DFT results

DFT (r2SCAN) gives a Zn atom (bonded to 4 O; 2.55 Å from the defect) at an O vacancy with one H 2.2 Å away (charge -1; as H on metal; the missing O was bonded to 1 In, 1 Ga and 1 Zn; the metals nearest to the vacant site are In at 1.6 Å, Ga at 1.7 Å, Zn at 2.5 Å, Zn at 2.7 Å and Ga at 3.7 Å) in InGaZnO4 with an amorphous structure (remark: not checked against measurements; a learned potential made the glass; metals trap two of the electrons, and in HSE06 such forms are almost never as stable as charge +1; without the cell's charged background, about 0.2 eV higher per unit of positive charge; with the core hole its sign may differ) a Zn 1s binding energy shift without final-state effects, relative to the Zn average in the defect-free film of 0.31 eV and a change in the atom's initial-state Zn 1s binding energy on introducing the defect of 0.52 eV.
DFT (r2SCAN) predicts that Ca on Ga's site next to interstitial H in β-Ga2O3 [C2/m] (charge 0, on the Ga site with 6 O at 1.94 to 2.07 Å, atom: O with 2 Ga at 1.79 to 1.80 Å and 1 Ca at 2.15 Å, 2.2 Å from the defect) has a ground-state partial charge on oxygen from Bader analysis of -1.33 e and a defect-induced change in the Bader charge on oxygen of -0.03 e.
HSE06 on r²SCAN geometries gives cubic SrTiO3 (Pm-3m) doped with Sn on 6.25% of the Ti sites (1.0×10²¹ cm⁻³) (periodically repeated neutral dopants, lattice constants fixed at the undoped r2SCAN values, no SOC) (remark: not checked against measurements; forms that distort the whole host were lower) a no. of free carriers per dopant (host conduction or valence band) of 0.00 and a calculated HOMO–LUMO gap of the doped supercell over the sampled k-points of 3.398 eV.
r²SCAN molecular dynamics gives one impact of a neutral 25 eV Ar atom on GaN(0001) with θ(Cl) = 3/4 ML, 1 ML being one per top Ga (projectile launched perpendicular to the surface, aimed to miss chlorine at height 1.8 Å by 1.42 Å and gallium at depth 0.1 Å by 0.16 Å, 0 K substrate, negative depths lie above the highest host atom) (remark: one trajectory, not a mean) a projectile depth after 42.8 fs of -1.49 angstrom, a projectile depth after 49.3 fs of -1.19 angstrom, a projectile depth after 81.9 fs of -1.36 angstrom, a projectile depth after 118.4 fs of -2.67 angstrom, a projectile depth after 152.1 fs of -3.97 angstrom and a projectile depth after 185.8 fs of -5.32 angstrom.
r²SCAN+rVV10 gives the reaction HBr(g) → HBr(surface, split or whole) on initially clean bixbyite Y2O3(111) after adsorption of 1.5 HBr/nm² (surface unit cell of 1.94 nm²) (remark: not checked against measurements) an integral reaction energy at this coverage, averaged from zero coverage of -3.53 eV and a ΔE_r averaged over the coverage interval starting at 0.5 nm⁻² and ending at this coverage of -3.46 eV.
rev-vdW-DF2 on r²SCAN+rVV10 geometries gives the reaction Si-Si + HBr → Si-Br + H-Si of one molecule with one Si-Si bond in SiOₓ glass (x = 1.75, simulated as Si40O70) (attack on Si bonded to 3 O and 1 Si at one representative 2.38 Å bond, displacing Si bonded to 3 O and 1 Si at 107°, 108° and 118° to the breaking bond) (remark: the same calculation in r2SCAN+rVV10 missed its lab check on reaction energies; the glass is a bond-switching model) a product-state energy with the free molecule plus empty glass as the zero of energy (negative = more stable) of 0.73 eV.
r²SCAN+rVV10//rev-vdW-DF2 gives adsorbed SiH2I2 → adsorbed SiHI2 + adsorbed H on Ni/Si-terminated NiSi(111) bearing 1.9 acac ligands per nm² (1.54 nm² cell, acac: acetylacetonate) (remark: not checked against measurements) a reaction energy with each species adsorbed separately of -1.26 eV.
HSE06 + one-dimensional multiphonon theory predicts that a H interstitial defect (H(i)) in zincblende GaP (spin-polarized, total moment 1 μB at charge state 0 and 0 μB at charge state -1, not the lowest-energy structure but a metastable one at charge state 0) (remark: one charge is never the lowest (negative U); from an extrapolated curve; such values missed their lab check badly, and real capture can be far faster) has a σ_p(T = 300 K) for direct multiphonon capture of a hole at a defect of charge -1 of 1.1e-14 cm², a σ_p(T = 150 K) for direct multiphonon capture of a hole at a defect of charge -1 of 1.1e-14 cm², a σ_p(T = 450 K) for direct multiphonon capture of a hole at a defect of charge -1 of 1.1e-14 cm², a direct multiphonon hole capture coefficient at 300 K for the defect in charge state -1 of 1.6e-07 cm³/s and a local Arrhenius activation energy of the cross-section for capturing a hole at charge -1, near 300 K of 0.00 eV.
rev-vdW-DF2 predicts that the reaction Si2Cl6* → 2 SiCl3* on Ni-terminated δ-Ni2Si(100) (axes b < a < c) precovered with 1.9 PF3 per nm² (1.05 nm² surface supercell) (remark: this method missed its lab check on clean surfaces' barriers; close to its periodic image, so may depend on the cell's size; any barrier to entering the layer is left out; only an estimate, as no saddle converged) has an apparent activation barrier, referenced to the gas-phase reactant of -0.59 eV.
DFT-PBEsol predicts that the step along [-12-10] (that of faces tilted towards (0001)) on the (10-11) surface of Co [P63/mmc] (unreconstructed, terrace ending in a close pair of planes, one layer high, from the vicinal (30-34) surface with terraces 14.5 Å wide, second lowest-energy edge termination in PBEsol, whose least coordinated atom is Co with 7 neighbours, for the Co atom with 7 neighbours within 2.92 Å) has a displacement Δz from the ideal bulk site along the outward normal of the vicinal surface of -0.13 angstrom, a mean bond-length relaxation (d − d_bulk)/d_bulk of -2.1 %, a centre of the occupied d band (ε_d − E_F) of -1.97 eV and an atomic magnetic moment of 1.77 μ_B.
r²SCAN on HSE06 geometries predicts that a substitutional N impurity at the O site adjacent to a substitutional Al impurity at the Si site (N(O)–Al(Si)) in zircon-type HfSiO4 (charge +1, spin 1/2, about C1 symmetry, nucleus: O with 1 Si at 1.60 Å and 2 Hf at 2.13 to 2.33 Å, 2.49 Å from the atom with the most spin) (remark: this charge is never the stable one; in a test radical the isotropic part was over 25% off the all-electron value) has a ¹⁷O A_iso of -12.0 MHz and an A_dip(¹⁷O) (A∥ = A_iso + 2A_dip) of -9.84 MHz.
DFT (r2SCAN) predicts that a Cu interstitial defect adjacent to a substitutional La impurity at the Hf site (Cu(i)–La(Hf)) in monoclinic HfO2 [P21/c] (defect charge of +2) has an O QTAIM charge (single atom, 3.1 Å from the defect centre, lower-valued of 2 site types there) of -1.36 e, a net Bader charge of one oxygen atom located 3.1 Å from the center of the defect, for the higher-valued of 2 kinds of site there of -1.16 e, a Bader charge of one O atom 3.3 Å from the defect center of -1.29 e, a Bader charge of one O atom 3.4 Å from the defect center of -1.36 e, a Bader charge of one O atom 3.5 Å from the defect center of -1.34 e and a Bader charge of one O atom 3.6 Å from the defect center of -1.18 e.
r²SCAN-D4/SMD//B3LYP-D4 predicts that H3PO4-mediated Ga–P bond scission in the GaP model cluster Ga(OH)2(H2O)-PH2 in water (3 added explicit waters, c(etchant) = 1 mol/L, via initial addition of the new group to the metal) (remark: this method missed its lab check; the change with temperature is unreliable; the metal has fewer neighbors than in many solids, so may react far more easily than its film; the metal may hold too few waters; ωB97M-V's barriers on metals are below measured ones) has a log10 of the per-bond transition state theory rate in s⁻¹ at 80 °C in 1 M etchant of 4.9 and a log10 of the per-bond transition state theory rate in s⁻¹ at 160 °C in 1 M etchant of 6.4.
rev-vdW-DF2 predicts that the reaction SiHCl3* → SiHCl2* + Cl* on Si-terminated NbSi2(10-12) precovered with 3.9 N(CH3)2 per nm² (1.53 nm² cell) (remark: this method missed its lab check on clean surfaces' barriers; the surface itself rearranges; the layer rearranges into a higher form than its reference, and a lower one may exist; the barrier may be too low, as DFT didn't follow the whole path) has a reverse barrier referenced to the products adsorbed separately of 1.54 eV.
a collision-limit estimate on ωB97M-V//PBE0-D3(BJ) predicts that the gas-phase reaction HfCpH3 → HfCpH2 + H (remark: not checked against measurements) has an upper bound on log10(k∞/s⁻¹) at 200 °C of -20.0, an upper bound on log10(k∞/s⁻¹) at 300 °C of -13.6 and an upper bound on log10(k∞/s⁻¹) at 400 °C of -9.0.
RPBE//rev-vdW-DF2 predicts that the reaction H2* → 2 H* on Si-terminated tetragonal WSi2(112) precovered with 9.6 H per nm² (1.24 nm² cell) (remark: the layer rearranges into a higher form than its reference, and a lower one may exist) has a reverse barrier referenced to the products adsorbed separately of 1.19 eV.